Calculated properties

We ran DFT (r2SCAN) on the lithium iridium silver oxide LiIr2AgO6 (R3) and found that its density of states within about 0.2 eV of the Fermi level is 0.618 states/eV per atom.

When TiWAl6 (C2/m) is calculated with LDA (VWN), the density of states within about 0.2 eV of the Fermi level is 0.240 states/eV per atom.

We ran HSEsol on the cobalt platinum iridium silicide CoPtIr2Si5 (P3m1) and found that its density of states within about 0.2 eV of the Fermi level is 0.304 states/eV per atom.

When Fe4Co4PtNi intermetallic (Amm2) (under 15 GPa) is calculated with DFT (PBEsol) (remark: doubtful), the density of states within about 0.2 eV of the Fermi level is 1.268 states/eV per atom and the spin polarisation near the Fermi level is -3.00 %.

When the sodium scandium titanium oxide Na2ScTiO4 (P2/m) ((001) in-plane biaxial strain of +0.8%) is calculated with DFT (r2SCAN), the density of states within about 0.2 eV of the Fermi level is 0.244 states/eV per atom, the spin polarisation near the Fermi level is 99.66 %, the largest spin moment on one atom is 0.816 μB and the mean in-plane stress, positive in tension is 2.384 GPa.

When the barium cobalt arsenide BaCo6As2 (P4/mmm) is calculated with DFT (r2SCAN), the density of states within about 0.2 eV of the Fermi level is 0.717 states/eV per atom, the spin polarisation near the Fermi level is -55.46 % and the largest spin moment on one atom is 2.021 μB.

When Ag7Cu intermetallic (Cmmm) is calculated with DFT (PBEsol), the density of states within about 0.2 eV of the Fermi level is 0.247 states/eV per atom.

We ran DFT (r2SCAN) on RuPtAg2Al4 intermetallic (P4mm) and found that its density of states within about 0.2 eV of the Fermi level is 0.190 states/eV per atom.